Computed values

Formula, Symmetry, Theory, Bulk modulus B_0 [GPa]
Mn3Fe2Co, Cm, MACE-MPA-0 (machine-learned potential), 81